Simulation summary

Calculations on gaseous IrHCl3⁻ (singlet, anion of: trichlorohydridoiridium) with ωB97X-D3(BJ) yield a largest angle subtended at Ir by Cl and H of 96 deg.